Computed values

Crystal; Symmetry; System; Theory; Remark; Result
KCaCO3F(11-20) surface; P-6m2; 5.2 Å thick film; DFT (PBE); -; ionization potential 5.58 eV
Pt2Ni2SiGe3; Pm; -; r2SCAN meta-GGA; -; "lattice constant a 5.494 Å; lattice constant b 3.566 Å; lattice constant c 5.986 Å"
ordered Mg0.5Zn0.5O(11-20) surface; P3m1; 6.6 Å thick film; DFT (PBEsol); -; ionization potential 5.53 eV
MnP-type NiSi(001) surface; -; 11.3 Å thick film; DFT-LDA; doubtful: it includes the strain energy of another functional's geometry; surface energy 2.23 J/m²
NbPt2Si3; Pmc2_1; hafnium-on-niobium substitution, site fraction 1/4; optB88-vdW; doubtful: it includes the strain energy of another functional's geometry; substitution energy -0.02 eV
TaC; I4/mmm; -; r2SCAN meta-GGA; -; density of states within about 0.4 eV of the Fermi level 0.305 states/eV per atom
Zn5S3Te2; C2; (100) surface, 8.9 Å film; DFT (PBE); -; computed band gap 1.41 eV
MgCd2S3(010) surface; Imm2; 12.2 Å thick film; DFT (PBEsol); -; surface energy 0.45 J/m²